Simulation summary

We ran BEEF-vdW on orthorhombic V3PtRh4 [Amm2] (remark: doubtful: it includes the strain energy of another functional's geometry) and found that its enthalpy of mixing ΔH_mix from the Amm2 end members V3Rh5 and V3Pt5 is 0.007 meV per atom.
When monoclinic V3Rh2Pt3 [Pm] is calculated with BEEF-vdW (remark: doubtful: it includes the strain energy of another functional's geometry), the enthalpy of mixing ΔH_mix from the Amm2 end members V3Rh5 and V3Pt5 is -30.71 meV per atom.